Task: estimate the r²SCAN shifted to the HSE06 gap result for Mg3MoO6 (R-3).
Answer: refractive index at 589 nm (across c) 2.23 and refractive index at 589 nm (along c) 2.19

Q: What does r2SCAN give for the 99Ru Mössbauer spectrum of CrRu3Si2 (P4/mmm)?
A: The mean isomer shift against Ru metal is -0.32 mm/s.

Task: estimate the r²SCAN+rVV10 result for BaRh2Bi2 (P21/m).
Answer: resistivity times mean free path along worst axis 52.9 ×10⁻¹⁶ Ω m²

Q: What does r2SCAN give for TlHgRhF6 (P312)?
A: The electron mass (in the ab plane) is 2.5 m_e and the electron mass (along c) is 1.7 m_e.

Task: estimate the r2SCAN result for MoNi3 (Pmmn).
Answer: mean Bader charge (Mo) 0.79 e and mean Bader charge (Ni) -0.26 e

Q: What does r2SCAN give for the 99Ru Mössbauer spectrum of Ni3RuIr3 (P63/m)?
A: The isomer shift against Ru metal (Ru) is -0.04 mm/s, the quadrupole coupling (Ru) is -0.11 mm/s, the field gradient Vzz (Ru) is -1.37 ×10²¹ V/m² and the field gradient's asymmetry (Ru) is 0.00.

Q: What does r2SCAN give for CaMg2Au4Zn (R-3m)?
A: The reflectance (450 nm) is 69 %, the reflectance (550 nm) is 66 %, the reflectance (633 nm) is 69 % and the reflectance (650 nm) is 71 %.

Task: estimate the r²SCAN+rVV10 result for C8H10KNO6S (P-1).
Answer: shear modulus 7.5 GPa, Young's modulus 19.8 GPa, Poisson ratio 0.33, density 1.77 g/cm³, hydrostatic bulk modulus 18.4 GPa and universal anisotropy index 1.4

Q: What does r²SCAN+rVV10 give for Y6GeAs2Te3 (C2/m)?
A: The band centre from the Fermi level (filled shells, Te 5p) is -4.06 eV.

Q: What does r²SCAN+rVV10 give for Y8C3S (R-3m)?
A: The electrons outside the atoms per formula unit is 0.60.

Q: What does r²SCAN+U+rVV10 shifted to the HSE06 gap give for PuTiCl6 (C2/m)?
A: The refractive index at 589 nm (along b) is 1.84, the refractive index at 589 nm (at 30° from c) is 1.98 and the refractive index at 589 nm (at 13° from a) is 2.02.

Q: What does r2SCAN give for copper sesquioxide (Cmmm)?
A: The interband ε2 (3 eV) is 8.0 and the interband ε2 (5 eV) is 2.2.

Task: estimate the r²SCAN+rVV10 result for Tl3Pr2TmTe6 (C2/m).
Answer: volume 35.3 Å³ per atom

Task: estimate the r2SCAN result for Zr6NbPd5 (Immm).
Answer: volume 18.8 Å³ per atom

Q: What does r2SCAN give for Au5In2Ga (P1)?
A: The states at the Fermi level is 0.33 per eV per atom.

Task: estimate the r²SCAN+U result for Mn3OF5 (C2/m).
Answer: electron density of states mass 7.8 m_e, effective density of conduction states at 300 K 5.4e+20 per cm³, distance to the next conduction band of its spin 0.01 eV, hole mass 6.4 m_e, hole density of states mass 5.4 m_e and effective density of valence states at 300 K 3.1e+20 per cm³

Q: What does r2SCAN give for Ni3AuGa2 (P4/mmm)?
A: The plasma frequency is 5.76 eV, the rms Fermi velocity is 5.78 ×10⁵ m/s, the resistivity times mean free path is 8.84 ×10⁻¹⁶ Ω m², the lowest plasma frequency is 5.30 eV, the highest plasma frequency is 5.98 eV and the resistivity times mean free path along best axis is 8.12 ×10⁻¹⁶ Ω m².

Task: estimate the r²SCAN+U+rVV10 result for CrIrCl6 (C2).
Answer: hole mass within layers 3.3 m_e, hole density of states mass 2.9 m_e, effective density of valence states at 300 K 1.3e+20 per cm³, distance to the next valence band of its spin 0.14 eV and distance to the valence top of the other spin 0.01 eV

Q: What does HSE06 give for RbAuH3 (I4/mmm)?
A: The theoretical band gap is 3.14 eV.

Task: estimate the r2SCAN result for VWP4 (Cm).
Answer: resistivity times mean free path along worst axis 45.4 ×10⁻¹⁶ Ω m² and spin polarisation of current -5 %

Task: estimate the r²SCAN+rVV10 result for Ca2NiCu (R3m).
Answer: quadrupole coupling size (Cu) 18.9 MHz and highest NQR line (Cu) 9.46 MHz

Q: What does r²SCAN+rVV10 give for MoNF3 (P-1)?
A: The electron mass (at 8° from [110]) is 28 m_e.

Task: estimate the r²SCAN+U shifted to the HSE06 gap result for NaMnGe2O6 (C2/c).
Answer: theoretical onset above band gap 0.19 eV, onset of direct absorption at 10 per μm 3.69 eV, direct absorption at 589 nm 0.00 per μm and efficiency of an ideal solar cell 0.5 μm thick by direct absorption 5.7 %

Q: What does HSE06 give for Ba2ScAlS5 (Cmc21)?
A: The theoretical least direct gap is 3.03 eV and the theoretical band gap with spin-orbit coupling is 2.87 eV.

Task: estimate the r²SCAN+rVV10 result for NaGaTeSe (Cc).
Answer: quadrupole coupling size (Ga) 15.6 MHz, highest NQR line (Ga) 7.92 MHz, field gradient Vzz (Te) -34.2 ×10²¹ V/m², field gradient's asymmetry (Te) 0.90, field gradient Vzz (Se) -22.3 ×10²¹ V/m² and field gradient's asymmetry (Se) 0.81

Task: estimate the r2SCAN result for Cu4Se3 (Fd-3m).
Answer: plasma frequency 2.03 eV, rms Fermi velocity 3.74 ×10⁵ m/s and resistivity times mean free path 47.4 ×10⁻¹⁶ Ω m²

Q: What does r2SCAN give for Sr2AuZn3 (Fmmm)?
A: The width of hyperbolic range is 0.00 eV and the mean interband ε2 from 800 to 2500 nm is 23.

Q: What does HSE06 give for TlPuGeS3 (P21/m)?
A: The theoretical least direct gap is 1.66 eV.

Task: estimate the r2SCAN result for CeCdTl (P63/mmc).
Answer: shear modulus 35.2 GPa, Young's modulus 86.4 GPa, Poisson ratio 0.23, density 9.26 g/cm³, hydrostatic bulk modulus 50.2 GPa and universal anisotropy index 0.57

Q: What does r2SCAN give for Zr6Ga2B (P-62m)?
A: The electrons per atom (filled shells, B 2p) is 2.6 and the band centre from the Fermi level (filled shells, B 2p) is -2.02 eV.

Task: estimate the r2SCAN result for MoPd2Au (P4/mmm).
Answer: energy of formation -0.09 eV per atom

Q: What does r2SCAN give for AgCu2SiF8 (P-1)?
A: The distance to the next valence band of its spin is 0.95 eV and the distance to the valence top of the other spin is 1.24 eV.